Within rev-vdW-DF2//r2SCAN+rVV10, AsH3 adsorbate on a hydroxylated monoclinic HfO2(-111) surface with terminal and bridging OH coverages of 2.3 and 2.3 per nm², respectively (coverage 0.76 per nm², intact) (remark: not checked against measurements) is found to have an adsorption energy (negative if bound) of -0.56 eV.
N2 on Si(100)-(2×1) bearing an OH–H pair on every dimer in the same-side (non-alternating) arrangement along the row (coverage 0.85 per nm², intact) was studied in rev-vdW-DF2//r2SCAN+rVV10 (remark: not checked against measurements), where its adsorption energy (negative if bound) equals -0.13 eV.
Within ωB97M-V//r2SCAN+rVV10, MoF6 on non-crystalline Al2O3 with 7.2 F per nm² (coverage 0.90 per nm², intact) (remark: not checked against measurements; one small patch, and a learned potential made the glass; the surface is metastable, as it has a lower form; at best metastable, as a reacted form is lower in r2SCAN+rVV10) is found to have an adsorption energy (negative if bound) of -0.72 eV.
AlMe2Cl adsorbed on fluorinated anatase TiO2(001), with 4.7 terminal F per nm² (coverage 0.78 per nm², intact) was studied in rev-vdW-DF2//r2SCAN+rVV10 (remark: not checked against measurements; the real surface's reconstruction is left out; counts from the monomer, though the vapour can be largely dimers), where its adsorption energy (negative if bound) equals -1.36 eV.
AlH3(N(CH3)3) on the (0001) surface of cobalt was studied in r2SCAN+rVV10//rev-vdW-DF2 (remark: the same calculation in rev-vdW-DF2 missed its lab check), where its adsorption energy E_ads (negative = bound) equals -3.05 eV and its formation energy ΔEf with respect to solid aluminum and gaseous CH4, NH3 and H2 equals -0.12 eV.
RuCpEt(CO)2 adsorbed on 4H-SiC(0001), with one OH on each top Si atom (coverage 1.02 per nm², intact) was studied in HSE06-D3//r2SCAN+rVV10 (remark: not checked against measurements; an idealized termination), where its adsorption energy (negative if bound) equals -0.66 eV.
AlMe2(OiPr) adsorbed on bare NiAl(110) (coverage 1.08 per nm², intact) was studied in r2SCAN+rVV10 (remark: this method missed its lab check; counts from the monomer, though the vapour can be largely dimers), where its adsorption energy (negative if bound) equals -2.08 eV.
Si2Cl6 adsorbed on the Si-terminated (10-11) surface of hexagonal MoSi2 was studied in r2SCAN+rVV10//rev-vdW-DF2 (remark: the same calculation in rev-vdW-DF2 missed its lab check), where its adsorption energy E_ads (negative = bound) equals -0.56 eV and its formation energy (gas-phase references: HCl, SiH4, H2) equals -5.48 eV.
EtSH adsorbed on bare α-MoO3(010) (coverage 0.77 per nm², intact) was studied in HSE06-D3//r2SCAN+rVV10 (remark: not checked against measurements; the gap nearly closes, so it's sensitive to the cell and method), where its adsorption energy (negative if bound) equals -0.24 eV.
Within HSE06-D3//r2SCAN+rVV10, BCl3 adsorbed on a freestanding MoS2 monolayer with one S vacancy per 16 top-layer S sites (coverage 0.72 per nm², intact) (remark: not checked against measurements) is found to have an adsorption energy (negative if bound) of -0.58 eV.
cyclo[C(CH2)CHCHCHCH]* on Rh(211) was studied in RPBE//rev-vdW-DF2 (remark: the same calculation in rev-vdW-DF2 missed its lab check), where its adsorption energy E_ads (negative = bound) equals -2.05 eV and its ΔE_form (ref. CH4(g) and H2(g)) equals 6.39 eV.
Si3H8 on the Ru/Si-terminated CsCl-type RuSi(110) surface was studied in optB88-vdW//rev-vdW-DF2 (remark: the same calculation in rev-vdW-DF2 missed its lab check; an adsorbate has partly split), where its adsorption energy E_ads (negative = bound) equals -3.48 eV and its ΔE_form (ref. SiH4(g) and H2(g)) equals -3.28 eV.
CF3COOH adsorbed on α-cristobalite SiO2(101) with a mixed termination of 2.4 trimethylsiloxy and 2.4 OH nm⁻² (coverage 0.61 per nm², intact) was studied in ωB97M-V//r2SCAN+rVV10 (remark: not checked against measurements; distant slab atoms move, so it may depend on the cell's size; one of several forms of this termination; at best metastable, as a reacted form is lower in r2SCAN+rVV10), where its adsorption energy (negative if bound) equals -0.86 eV.
Within rev-vdW-DF2, NF3 on unpassivated CoSi2(111), Si-Co-Si trilayer-terminated (coverage 0.91 per nm², intact) (remark: not checked against measurements; at best metastable, as a reacted form is lower in r2SCAN+rVV10) is found to have an adsorption energy (negative if bound) of -0.14 eV.
Within r2SCAN+rVV10//rev-vdW-DF2, CH3CHNCH3 on the Al/Ir-terminated (110) surface of IrAl (remark: the same calculation in rev-vdW-DF2 missed its lab check) is found to have an adsorption energy E_ads (negative = bound) of -1.67 eV and a formation energy (gas-phase references: CH4, NH3, H2) of 2.23 eV.
Within ωB97M-V//r2SCAN+rVV10, SiH3(NMe2) adsorbed on bare monoclinic ZrO2(-111) (coverage 0.75 per nm², intact) (remark: not checked against measurements) is found to have an adsorption energy (negative if bound) of -1.81 eV.